Formula	Space group	Theory	Shrinkage by the RPA [%]
cubic intermetallic CsAg	Pm-3m	derived from r²SCAN and from the RPA on the volume (on r²SCAN's orbitals)	2.6
cubic intermetallic ZrNi4Ag	F-43m	derived from r²SCAN and from the RPA on the volume (on r²SCAN's orbitals)	-1.3
orthorhombic cesium silver iodide CsAgI2	Cmc21	derived from r²SCAN and from the RPA on the volume (on r²SCAN's orbitals)	5.0
orthorhombic silver sulfide Ag2S	Cmcm	derived from r²SCAN and from the RPA on the volume (on r²SCAN's orbitals)	2.6
tetragonal PtCs2I4Cl2	P42/mnm	derived from r²SCAN and from the RPA on the volume (on r²SCAN's orbitals)	5.6